Computed values

## CrGe (space group P2$_{1}$3), biaxial ε$_{∥}$ = +1.5%, (001) plane
rev-vdW-DF2 results
net magnetic moment: 0.51 μB/atom